[PBEsol] D023 Pd₃Tl, neutral V_Pd (site 1 of 3), 32-atom cell, Pd-rich: energy of formation = 1.08 eV
[MACE-MPA-0 (machine-learned potential)] monoclinic ordered MgGe₀.₅Si₀.₅N₂ (Pc), neutral V_Mg (site 2 of 2), 32-atom cell, from the pure elements: energy of formation = 5.71 eV
[rSCAN] tetragonal YRu₂Si₂ (I4/mmm), neutral V_Si, 25-atom cell, from the pure elements (remark: doubtful: it includes the strain energy of another functional's geometry): energy of formation = 4.73 eV
[SevenNet-0 (machine-learned potential)] trigonal magnesium antimonide, neutral Fᵢ, 30-atom cell, Mg-rich: energy of formation = -4.03 eV